Task: estimate the r²SCAN result for Ca2Zr2S5 (P-3m1).
Answer: solar absorptance of a flat surface 66 %, plasmonic quality factor −ε1/ε2 at 633 nm 0.00 and reflectance (633 nm) 13 %

Q: What does r²SCAN give for 2H-NbS2 (P63/mmc)?
A: The solar absorptance of a flat surface is 68 %, the plasmonic quality factor −ε1/ε2 at 633 nm is 0.00, the reflectance (633 nm) is 24 % and the daylight transmittance at a film thickness of 10 nm is 67 %.

Q: What does r²SCAN give for AuCaMg2 (Cmcm)?
A: The solar absorptance of a flat surface is 27 %, the plasmonic quality factor −ε1/ε2 at 350 nm is 1.85, the reflectance (350 nm) is 70 %, the daylight transmittance at a film thickness of 10 nm is 35 %, the reflectance difference between polarizations at 350 nm is 11 points and the ωp,mid/ωp,max (principal values) is 0.95.

Task: estimate the r²SCAN result for RhSiZr (Pnma).
Answer: solar absorptance of a flat surface 48 %, plasmonic quality factor −ε1/ε2 at 633 nm 0.00, reflectance (633 nm) 53 %, daylight transmittance at a film thickness of 10 nm 24 %, reflectance difference between polarizations at 633 nm 2 points and average interband ε2 from 800 to 2500 nm 25.2

Task: estimate the PBEsol result for B3FeNb (Cmcm) (wavelength: 450, thickness: 10).
Answer: solar absorptance of a flat surface 42 %, daylight transmittance at a film thickness of 10 nm 17 %, hyperbolic window width ΔE 0.00 eV and reflectance difference between polarizations at 450 nm 6 points

Q: What does r²SCAN give for perovskite AlCTi3?
A: The solar absorptance of a flat surface is 50 %, the plasmonic quality factor −ε1/ε2 at 532 nm is 0.00, the reflectance (532 nm) is 57 % and the daylight transmittance at a film thickness of 10 nm is 15 %.

Q: What does r²SCAN give for Pt4RuSiTa (P4/mmm) (wavelength: 633, thickness: 10)?
A: The solar absorptance of a flat surface is 42 %, the daylight transmittance at a film thickness of 10 nm is 13 %, the hyperbolic window width ΔE is 0.00 eV and the reflectance difference between polarizations at 633 nm is 17 points.

Task: estimate the r²SCAN result for BIr2 (P63/mmc).
Answer: solar absorptance of a flat surface 33 %, plasmonic quality factor −ε1/ε2 at 633 nm 0.01, reflectance (633 nm) 56 %, daylight transmittance at a film thickness of 10 nm 18 %, reflectance difference between polarizations at 633 nm 16 points and average interband ε2 from 800 to 2500 nm 25.6

Task: estimate the r²SCAN result for CuBeAl (Imma).
Answer: solar absorptance of a flat surface 34 %, plasmonic quality factor −ε1/ε2 at 250 nm 0.89, reflectance (250 nm) 60 % and daylight transmittance at a film thickness of 10 nm 12 %

Q: What does r²SCAN give for B2 InPd?
A: The solar absorptance of a flat surface is 30 %, the plasmonic quality factor −ε1/ε2 at 633 nm is 0.58, the reflectance (633 nm) is 48 %, the daylight transmittance at a film thickness of 10 nm is 45 %, the reflectance difference between polarizations at 633 nm is 0 points and the ωp,mid/ωp,max (principal values) is 1.

Q: What does r2SCAN+rVV10 give for LuS3 (Cmcm)?
A: The solar absorptance of a flat surface is 35 %, the plasmonic quality factor −ε1/ε2 at 633 nm is 3.68 and the reflectance (633 nm) is 68 %.

Task: estimate the r²SCAN result for InPdSr (Pnma).
Answer: solar absorptance of a flat surface 40 %, plasmonic quality factor −ε1/ε2 at 633 nm 0.26, reflectance (633 nm) 52 %, daylight transmittance at a film thickness of 10 nm 32 % and reflectance difference between polarizations at 633 nm 15 points

Q: What does r²SCAN give for NiPt2Sn3Zn3 (I-4m2)?
A: The solar absorptance of a flat surface is 26 %, the plasmonic quality factor −ε1/ε2 at 633 nm is 1.29, the reflectance (633 nm) is 70 %, the daylight transmittance at a film thickness of 10 nm is 45 %, the reflectance difference between polarizations at 633 nm is 1 points and the average interband ε2 from 800 to 2500 nm is 26.1.

Task: estimate the r²SCAN result for MoSi (P4/nmm).
Answer: solar absorptance of a flat surface 46 %, plasmonic quality factor −ε1/ε2 at 633 nm 0.00, reflectance (633 nm) 55 %, reflectance difference between polarizations at 633 nm 15 points and ωp,mid/ωp,max (principal values) 1

Q: What does r²SCAN give for GeMgPt (F-43m)?
A: The solar absorptance of a flat surface is 25 %, the plasmonic quality factor −ε1/ε2 at 633 nm is 2.56, the reflectance (633 nm) is 83 %, the daylight transmittance at a film thickness of 10 nm is 58 %, the reflectance difference between polarizations at 633 nm is 0 points and the ωp,mid/ωp,max (principal values) is 1.

Q: What does r²SCAN give for RaZn2 (P6/mmm)?
A: The solar absorptance of a flat surface is 32 %, the plasmonic quality factor −ε1/ε2 at 555 nm is 1.10, the reflectance (555 nm) is 64 %, the daylight transmittance at a film thickness of 10 nm is 45 %, the reflectance difference between polarizations at 555 nm is 26 points and the ωp,mid/ωp,max (principal values) is 1.